Within HSE, Mg2La2CuAgP4 (Cm, #8) is found to have a ρ of 4.830 g/cm³, a mean NN distance of 2.612 Å, a unit cell dimension a of 15.69 Å, a unit-cell edge length b of 4.216 Å, a lattice parameter c of 7.302 Å and a β (conventional cell) of 117.7 deg.